First-principles data

r²SCAN predicts that gold diffusion via vacancies in IrO2 (space group P4_2/mnm, no. 136) (replacing iridium, with an iridium-site vacancy as its partner) (remark: a structure wasn't relaxed in its final electronic state) has a Bader charge of Au in the lowest-energy configuration of 1.55 e, a local magnetic moment on Au in the most stable configuration of 0 μ_B, a relaxation volume Ω_rel of the lowest-energy state of -0.7 Å^3 and a nearest gold-oxygen separation in the lowest-energy state of 2.01 Å.
r²SCAN gives GaN (P63mc) with Zr on 6.25% of the Ga sites (2.7×10²¹ cm⁻³) (periodic array of neutral dopants, at the undoped r2SCAN lattice, no spin-orbit coupling) (remark: not checked against measurements; dopant states pin the Fermi level, so the carrier count is an estimate) an average energy of the lowest minority-spin Zr d-like level in the conduction band referenced to the VBM of 4.25 eV, a lower band edge of the lowest minority-channel Zr d resonance in the conduction band with respect to the VBM of 4.07 eV, a top of the lowest Zr d level for minority spin inside the conduction band, VBM-referenced of 4.33 eV, an electron filling of the lowest spin-minority Zr d-derived level in the conduction band of 0.0 % and a percentage of the lowest minority-spin Zr d level in the conduction band residing on Zr of 65 %.
HSE gives C on S's site in Zn4SeS3 (space group P-43m) (an ordered alloy) a nearest-neighbour distance d_NN of C (neighbour: Zn), charge 0 of 2.11 Å, a C displacement from the ideal lattice site, charge state 0 of 0.01 Å, a nearest-neighbour distance d_NN of C (neighbour: Zn), charge -1 of 2.01 Å, a C displacement from the ideal lattice site, charge state -1 of 0.01 Å, a nearest-neighbour distance d_NN of C (neighbour: Zn), charge -2 of 1.94 Å and a C displacement from the ideal lattice site, charge state -2 of 0.00 Å.
optB88-vdW//rev-vdW-DF2 gives RuCl2(CO)3 adsorbed on Ru(0001) with an Zn precoverage of 15.7 nm⁻² (in-plane cell area 1.02 nm²) (remark: the same calculation in rev-vdW-DF2 missed its lab check on clean surfaces; it may split as it lands; an adsorbed state may be short-lived) a change in E_ads with respect to the pristine surface (positive = less strongly bound) of 2.44 eV.
ωB97M-V//ωB97X-D3(BJ) gives the gas-phase abstraction by NH2 from Co(tmeda)Cl2, giving Co(CH3N(CH3)CH2CHN(CH3)CH3)Cl2 and NH3 (tmeda: tetramethylethylenediamine) (remark: this method missed its lab check on transition metals' reaction enthalpies; spin-contaminated) a reaction enthalpy ΔH_r (298 K) of -51.0 kJ/mol, a ΔG of reaction at 100 °C and 1 bar of -56.7 kJ/mol, a ΔG of reaction at 200 °C and 1 bar of -57.9 kJ/mol, a ΔG of reaction at 300 °C and 1 bar of -59.0 kJ/mol and a ΔG of reaction at 400 °C and 1 bar of -60.1 kJ/mol.
rev-vdW-DF2//r²SCAN+rVV10 gives initially bare Rh(100), after adsorbing 3.5 I per nm² (1.15 nm² cell) (remark: r2SCAN+rVV10 missed its lab check on level shifts; r2SCAN+rVV10's magnetism here may be an artefact) an electron work function of 4.35 eV and a work function shift with respect to the unmodified surface of -1.03 eV.
r²SCAN+rVV10 predicts that the reaction Si-CH3 + HBr → Si-Br + CH4 of one molecule with one Si-CH3 bond in organosilicate glass (SiCOH) with one methyl group to each Si (modelled as Si22C22O33H66) (at one 1.84 Å bond picked as typical, with the attacked Si bonded to O at 1.63, O at 1.63, O at 1.63 and C at 1.84 Å, and the leaving C to 3 H and 1 Si at angles of 111°, 111° and 111° to the bond, at the transition state) (remark: the glass is a bond-switching model) has a wavenumber of the imaginary mode with the remaining glass immobilised of 217 cm⁻¹, a r(Si_attacked–C_leaving) of 2.34 Å, a distance of the molecule's bromine atom from the attacked silicon atom of 2.95 Å, a distance between the Br of the molecule and the transferred H of 2.28 Å and a separation between the departing carbon and the hydrogen being transferred of 1.15 Å.
HISS predicts that Si on Hf's site near the interface of monoclinic HfO2(001) on amorphous SiO2 (distance from interface 2 into m-HfO2: 0.4 Å, site bonded to 7 oxygen atoms) (remark: one site in one model; includes a wider rearrangement of the stack; not converged with the cell's size; the same calculation in HSE06 missed its lab check) has a defect level (0/-2) measured from the valence band edge of monoclinic HfO2 of 6.01 eV.
HSE06 on r²SCAN geometries gives the P-4m2 phase of Si3Ge with zinc substituted for 6.25% of its germanium atoms (7.5×10²⁰ dopants per cm³) (ordered alloy, periodic dopants in charge state q = 0, undoped lattice parameters from r2SCAN, w/o SOC) (remark: not checked against measurements) a Fermi level depth below the valence band maximum (undoped host, rigid-band approximation, same hole concentration) of 0.423 eV and a N(E_F) of the undoped host with rigid bands at the same hole concentration of 5.9e+21 per eV per cm³.
r²SCAN gives nickel diffusion via vacancies in Mo3Al (space group Pm-3n, no. 223) (replacing molybdenum, with a molybdenum-site vacancy as its partner) (remark: this method missed its lab check; an upper bound) an extrinsic diffusion activation energy (fixed vacancy concentration) of 2.41 eV.
r²SCAN predicts that a Zn atom (bonded to 3 O and 1 H; to 5 O without the defect; 1.71 Å from the defect) at an O vacancy holding two H (charge +2; as one H on metal and a hydroxyl; the missing O was bonded to 1 In, 1 Ga and 2 Zn; nearest metals Zn at 1.9 Å, Zn at 2.0 Å, Ga at 2.2 Å, In at 2.4 Å and Ga at 3.5 Å) in amorphous mixed oxide of indium, gallium and zinc in the atomic proportions 1:4:1 (remark: not checked against measurements; a learned potential made the glass; the structure isn't a minimum in HSE06; without the cell's charged background, about 0.2 eV higher per unit of positive charge; with the core hole its sign may differ) has a ΔE_B(Zn 1s, initial state) with respect to the pristine-film Zn average of 0.86 eV and an initial-state chemical shift of the Zn 1s XPS binding energy from the same atom's defect-free value of 0.58 eV.
DD-PBE0 on HSE06 geometries predicts that a missing silicon atom complexed with substitutional tin on the germanium site in zinc-blende SiGe (an ordered alloy, charge -1, spin 1/2, about Cs symmetry, nucleus: Si with 3 Ge at 2.39 to 2.45 Å and 1 Sn at 2.73 Å, 4.25 Å from the atom with the most spin) (remark: sensitive to the k-mesh) has a site spin magnetisation (Voronoi-cell integration) of -0.016 electrons.
HSE06 ΔSCF on r²SCAN+rVV10 geometries gives a C atom (bonded to 3 H and C) of intact adsorbed HNEtMe on hydroxylated monoclinic HfO2(-111), with 2.3 terminal OH and 2.3 bridging OH per nm² (coverage 0.76 per nm²) (remark: its lab check passed, but had no case like this) a C 1s BE (vs. E_vac of the adsorbate-free surface, one-point calibration to experiment) of 289.98 eV.
r²SCAN gives an O atom (bonded to 3 In and 1 Ga at 1.98 to 2.32 Å) in amorphous indium-gallium oxide (2:1 In:Ga) (sample 8, generated by quenching, no defect introduced) (remark: such values missed their lab check; a learned potential made the glass) an oxygen-17 quadrupolar coupling C_Q of 3.03 MHz and a quadrupole asymmetry parameter η of 0.78.
HSE06-D3(BJ)//r²SCAN+rVV10 predicts that the reaction O-SiMeCl2* + NH3 → O-SiMeCl(NH2)* + HCl (co-reactant's ligand exchange; following O-H* + SiMeCl3 → O-SiMeCl2* + HCl; the grafted Si is bonded to one O of the surface) on α-cristobalite SiO2(101) slab with 4.9 single Si–OH groups per square nanometer of surface (in-plane supercell area of 1.63 nm²) (remark: not checked against measurements) has an adsorption energy prior to reaction (negative values indicate binding) of -0.72 eV, an energy of the separated products relative to the separated reactants of 0.18 eV, an energy of reaction ΔE_r at the most favourable site studied (reactants and products both separated) of 0.14 eV, an energy change on going from infinitely separated reactants to surface-bound products, before any desorb of -0.28 eV and a gaseous product desorption energy of 0.46 eV.
RPBE on rescaled r²SCAN geometries gives cleavage along a (111) plane doped with Pb at Ir sites in Ir (space group Fm-3m, no. 225) (3.91 Pb atoms/nm² (1 per 4 primitive surface cells), charge-neutral supercell, cleaved between atomic layers 2.22 Å apart) (remark: not checked against measurements) an ideal work of separation to form two relaxed surfaces of 2.19 J/m².
r²SCAN+rVV10 predicts that the reaction Mg* + 2 HCl(g) + 2 THF(g) → Mg vacancy holding 2 H + MgCl2(THF)2(g) at a top Mg atom (originally bonded to 5 O) on MgO (100) surface, no adsorbates (surface area of 1.41 nm² per cell) (remark: not checked against measurements) has a net reaction energy per atom removed of -1.44 eV.
HSE06 ΔSCF on r²SCAN+rVV10 geometries predicts that a C atom (in CH3O; bonded to 3 H and O) of the adsorbed product of the step MeOH → OMe* + H* (MeOH dissociates at a bond to H) on bare (100)-oriented germanium surface with asymmetric dimers in a primitive (2×2) pattern (coverage 0.78 × 10¹⁴ cm⁻²) (remark: not checked against measurements; the product may have lower forms) has a shift in carbon 1s binding energy from that of C bonded to 3 H and O in methanol vapor of -1.92 eV.
r²SCAN predicts that an O atom (bonded to 2 Ga and 1 Zn; 3.20 Å from the defect) (the lower in coupling of 2 such) at an O vacancy (charge +2; the missing O was bonded to 3 Ga; nearest metals Ga at 1.9 Å, Ga at 1.9 Å, Ga at 2.1 Å, Ga at 3.2 Å and Zn at 3.5 Å) in amorphous gallium-zinc oxide (2:1 Ga:Zn) (remark: such values missed their lab check; a learned potential made the glass; includes a lasting rearrangement of the glass; the sign means little, as η is near 1) has an oxygen-17 quadrupolar coupling C_Q of -5.46 MHz and a quadrupole asymmetry parameter η of 0.92.
rev-vdW-DF2 predicts that the gas–solid reaction 5 Ti[N(CH3)2]4(g) + 4 SiHCl3(g) ⟶ Ti5Si4(s) + 20 CH3NCH2(g) + 6 H2(g) + 12 HCl(g) (remark: this method missed its lab check, putting depositions too far uphill) has an electronic energy of reaction of 34.76 eV, a Gibbs free energy change at 200 °C for gaseous reactants and products each at 1 bar of 11.87 eV, a Gibbs free energy change at 300 °C for gaseous reactants and products each at 1 bar of 7.81 eV and a Gibbs free energy change at 400 °C for gaseous reactants and products each at 1 bar of 3.73 eV.
CCSD(T)//ωB97X-D3(BJ) gives the gas-phase dissociative ionization e⁻ + Si(NMe2)2(OH) → Si(NMe2)(OH)⁺ + NMe2 + 2 e⁻ (remark: not checked against measurements) a minimum energy thermochemically required for the reaction at 0 K of 10.17 eV.
r²SCAN+rVV10 predicts that an unsupported orthorhombic TiO2(100) film (α-PbO2 type, Pbcn, 6 cation layers) (Miller indices referred to a 4.5 × 5.5 × 4.9 Å cell, 3 H2O adsorbed per 27 Å² surface cell on each side) (remark: not checked against measurements; some molecules are loosely bound and turn easily; sensitive to the arrangement of H; the k-mesh can miss a band edge) has an E_vac − E_CBM(bulk) averaged over both faces of 4.27 eV.
PBEsol ΔSCF on r²SCAN+rVV10 geometries gives a Cl atom (bonded to Al of the surface) of reacted Si2Cl6 (split into Cl4Si2 (on Al and N) and 2 × Cl (on Al)) on bare AlN(10-10) (coverage 1.08 per nm²) (remark: not checked against measurements; other products may be lower) a Cl 2p3/2 binding energy minus that of Cl bonded to Si in gaseous Si2Cl6 of -3.48 eV.
r²SCAN predicts that an interstitial hydrogen atom complexed with substitutional magnesium on the aluminum site in rhombohedral LaAlO3 (charge 0, C1 symmetry, local vibrational mode: the highest of 4, mainly a stretch of O-H) (remark: may depend on the cell's size and k-points; rough, as the stretch pulls hard on its neighbours) has a harmonic frequency of 3150 cm⁻¹, a harmonic LVM frequency ω after D-for-H substitution at the defect of 2302 cm⁻¹ and a harmonic wavenumber after ¹⁶O → ¹⁸O isotopic substitution of one oxygen atom 0.99 Å from the defect's hydrogen of 3139 cm⁻¹.
r²SCAN+rVV10 gives the reaction Li(PEt3)* + F* → Li vacancy + LiF(PEt3)(g) at a top Li atom (originally bonded to 5 F) on LiF(100) facet (surface area of 1.18 nm² per cell) (remark: not checked against measurements) a desorption energy of the volatile etch product of 3.94 eV.
HSE06 on r²SCAN geometries gives InP (F-43m) with Ga on 3.12% of the In sites (6.1×10²⁰ cm⁻³) (periodic array of neutral dopants, at the undoped r2SCAN+rVV10 lattice, no spin-orbit coupling) (remark: not checked against measurements) a conduction-band velocity normalised to the undoped value, after correction for supercell folding, at the energy to which one electron per dopant would fill the band of 1, a spectral weight of the unfolded conduction band at the hypothetical E_F for n = N_dopant of 99 %, a projection of the conduction band onto Ga atoms at the Fermi energy for one electron per dopant atom of 2.1 % and a pre-doping CB weight on the replaced atom at E_F for 1 e⁻ per dopant of 1.8 %.
PBEsol on r²SCAN geometries predicts that Rh migration by the vacancy mechanism in Ru2Al3 (space group I4/mmm) (starting from Rh on Al's site and a vacancy of Al, whose lowest pair has Rh moved to Ru's site) (remark: not checked against measurements; an upper bound; activation energies built on it missed their lab check) has a migration barrier within the (001) plane of 1.41 eV, an upper bound on the 3D migration barrier of 3.52 eV and an energy of the highest solute–vacancy exchange transition state above the lowest-energy solute–vacancy pair of 1.28 eV.
r²SCAN predicts that an In atom (with a share of the trapped electrons; neighbours O at 2.07, 2.10 and 2.19 Å; nearest metal In at 2.66 Å; 1.47 Å from the defect) at an O vacancy (charge 0; the missing O was bonded to 3 In; nearest metals In at 1.5 Å, In at 2.3 Å, In at 2.8 Å, In at 3.8 Å and In at 3.9 Å) in amorphous In-Ga-Zn oxide (In:Ga:Zn = 4:1:1) (remark: a learned potential made the glass; includes a lasting rearrangement of the glass) has an excess s-electron population in the atomic sphere over that of the same atom in the absence of the defect of 0.20.
r²SCAN+rVV10 on rescaled r²SCAN geometries gives interstitial Ar in Ni2Al3 (space group P-3m1) (under 1 bar of Ar, if no compound forms) (remark: not checked against measurements) a common logarithm of the equilibrium Ar-to-host atom ratio in solid solution at 100 °C of -96.2, a common logarithm of the equilibrium Ar-to-host atom ratio in solid solution at 400 °C of -56.3 and a common logarithm of the equilibrium Ar-to-host atom ratio in solid solution at 800 °C of -37.7.
RPBE on r²SCAN geometries predicts that nickel diffusing interstitially in V2AlC (space group P6_3/mmc, no. 194) (remark: not checked against measurements) has a migration barrier within the (001) plane of 0.65 eV, an upper bound on the 3D migration barrier of 5.93 eV and a highest saddle-point energy along the Ni diffusion path relative to bulk Ni of 2.03 eV.
r²SCAN+rVV10 gives a loss peak (mostly the antisymmetric N-C stretch of CH3 bonded to N) in the infrared difference spectrum (after less before, reacting groups only, field normal to the surface, 20 cm-1 line width) of the step N-Hf(NH2)(NMe2)2* + NH3 → N-Hf(NH2)2(NMe2)* + HNMe2 (earlier: Hf(NMe2)4 binds at N-H and loses NMe2 as HNMe2, then NH3 replaces the grafted group's NMe2 with NH2, releasing HNMe2) on β-Si3N4(0001) surface terminated with 6.0 NH2 and 6.0 NH per nm² (in-plane cell area of 1.5 nm²) (remark: such values missed their lab check in r2SCAN+rVV10; the product may have lower forms) a harmonic vibrational frequency of 1173 cm⁻¹.
HISS + one-dimensional multiphonon theory with HSE06 coupling gives Be on Ga's site next to a vacancy of O in β-Ga2O3 (space group C2/m) (on the Ga site with 4 O neighbours at a mean 1.84 Å and the O site with 3 Ga neighbours at a mean 1.91 Å, net spin 1 μB at charge 0 and 0 μB at charge -1, in a metastable form at charge -1) (remark: one charge is never the lowest (negative U); such values missed their lab check badly, and real capture can be far faster) a direct NMP electron capture cross section, 300 K, charge state 0 of 1.7e-14 cm².